crystal; case; theory; result
H-covered AlN(000-1); reaction GaH(g) → GaH* (adsorption of a growth species), H on three top atoms in four, 1.00 nm² cell; r2SCAN+rVV10; shortest bond from the adsorbed Ga to the surface's N 2.11 Å
clean (11-20) surface of GaN; reaction GaH(g) → GaH* (adsorption of a growth species), lateral cell size 1.14 nm²; r2SCAN+rVV10; "shortest bond from the adsorbed Ga to the surface's N 2.02 Å; shortest bond from the adsorbed Ga to the surface's Ga 2.64 Å; shortest bond from the adsorbed H to the surface's Ga 1.72 Å"